When the transition state in the aqueous cleavage of the Sn-N bond of Sn(OH)3-NHSn(OH)3 (a cluster model of the oxidised surface of a nitride of Sn) by OH⁻ (3 further explicit waters, etchant at 1 mol/L, hydrolysis; at this point: Sn-N breaks) is calculated with ωB97M-V/SMD//B3LYP-D4, the Sn(central)–N(leaving) Wiberg index is 0.05, the IAO charge on the central Sn atom is 1.94 e and the charge of the departing N atom in the intrinsic atomic orbital basis is -1.00 e.
We ran ωB97M-V/SMD//B3LYP-D4 on the second transition state in the aqueous cleavage of the Sn-N bond of Sn(OH)3-NHSn(OH)3 (a cluster model of the oxidised surface of a nitride of Sn) by F⁻ (3 further explicit waters, etchant at 1 mol/L, a path on which the metal first binds the new group; at this point: Sn-N breaks) and found that its Sn(central)–N(leaving) Wiberg index is 0.04, its IAO charge on the central Sn atom is 1.98 e and its charge of the departing N atom in the intrinsic atomic orbital basis is -1.01 e.